Computed values

Q: What does vdW-DF-cx give for Bi$_2$ClInS$_4$ (space group C2/m, No. 12)?
A: The bulk modulus K is 58 GPa.